DFT results

DyAuSn in P63mc was studied in DFT (r2SCAN), where its Fermi-level density of states g(E_F) in the presence of SOC equals 0.12 per eV per atom.